compound & symmetry & system & functional & result & experiment \\
\hline
cubic MgLaRh4 & F-43m & neutral Mg on the La site, cell size N_atoms = 24 & AM05 & N(E) within ~0.4 eV of EF 0.919 states/eV per atom & - \\
Mg8YZn4 & C2/m & neutral Mg vacancy (site 2 of 4), 52-atom cell & DFT (LDA) & N(E) within ~0.4 eV of EF 0.367 states/eV per atom & - \\
orthorhombic Si11C & Pmm2 & - & DFT-HSE06 & theoretical gap between the highest occupied and lowest unoccupied levels 0.128 eV & - \\
cubic WO3 & - & - & LAK & theoretical largest energy gap near the Fermi level 0.996 eV; theoretical gap between the highest occupied and lowest unoccupied levels 0.996 eV & WO3 (phase not stated): band gap = 2.8 eV (orthorhombic) \\